Calculated properties

At the rev-vdW-DF2 level, single Ca atom on freestanding 1H-phase NbS2 monolayer with two S vacancies on opposite faces at nearest sites (at the highest point of the minimum-energy path through the sheet) shows an E_def(sheet) of 3.28 eV.
At the r²SCAN+rVV10 level, V (single atom) / free-standing pristine hexagonal SiO2 bilayer (at the highest point of the minimum-energy path through the sheet) shows an E_def(sheet) of 0.28 eV.
According to r²SCAN+rVV10, one Rh atom on substrate-free monolayer 1H-WS2 with a W-centred vacancy including three of its first-shell S atoms (cut from the top face) (at the highest point of the minimum-energy path through the sheet) has an E_def(sheet) of 1.54 eV.
According to r²SCAN+rVV10, a single Sr atom on free-standing graphene with an N-doped divacancy (4 rim C atoms replaced by N) (at the highest point of the minimum-energy path through the sheet) has an E_def(sheet) of 2.75 eV.
According to r²SCAN+rVV10, one He atom on free-standing graphene with a divacancy whose 4 rim atoms are replaced by N (saddle-point configuration for penetration) has a sheet distortion energy ΔE_dist of 0.27 eV and a total spin magnetic moment of 0.00 μB.
According to r²SCAN+rVV10, one Rh atom on free-standing pristine monolayer 1T-TiS2 (at the transition state for passing through) has an E_def(sheet) of 2.75 eV.
According to r²SCAN+rVV10, one Ir atom on free-standing pristine monolayer h-BN, at 2% biaxial tension (at the highest point of the minimum-energy path through the sheet) has an E_def(sheet) of 11.20 eV.
According to r²SCAN+rVV10, one Rh atom on free-standing pristine monolayer 1H-MoS2, at 6% biaxial tension (at the transition state for passing through) has an E_def(sheet) of 4.48 eV.
At the r²SCAN+rVV10 level, one Pb atom on free-standing pristine monolayer 1H-MoTe2 (at the transition state for passing through) shows an E_def(sheet) of 4.87 eV.
According to r²SCAN+rVV10, one Bi atom on free-standing graphene with a single C vacancy whose 3 rim atoms are replaced by N (at the transition state for passing through) has an E_def(sheet) of 7.51 eV.
According to rev-vdW-DF2, one palladium atom on an unsupported 1H-phase TaS2 monolayer with one sulfur vacancy on the upper side (at the highest point of the minimum-energy path through the sheet) has an E_def(sheet) of 3.34 eV.
According to r²SCAN+rVV10, single nickel adatom on suspended monolayer PtS2 (1T polytype) without defects (at the highest point of the minimum-energy path through the sheet) has an E_def(sheet) of 4.72 eV.